DFT results

[HISS+SOC] Sc2AuAl (P4/mmm, No. 123), in the unit cell of Sc2AuIn: density of states N(E) averaged over approximately E_F ± 0.2 eV = 0.462 states/eV per atom, average band velocity magnitude at E_F = 5.242 10⁵ m/s
[DFT (LDA)] Au3Mg4 (I4/mmm, No. 139): density of states N(E) averaged over approximately E_F ± 0.2 eV = 0.308 states/eV per atom
[DFT-PBEsol] Cd4SSeTe2 (Cmmm, No. 65): density of states N(E) averaged over approximately E_F ± 0.2 eV = 0.316 states/eV per atom
[r2SCAN-L] Mg4Pt3Zn (P4/mmm, No. 123): density of states N(E) averaged over approximately E_F ± 0.2 eV = 0.283 states/eV per atom